Calculated properties

formula	space group	functional	density [g/cm³]	energy above competing phases [meV/atom]	cohesive energy [eV/atom]	states at Fermi level [per eV per atom]
Fe5CoP3	Amm2	r2SCAN	7.32	46	4.56	0.26
Lu2NiPb2	C2/m	r2SCAN	11.81	48	4.21	0.57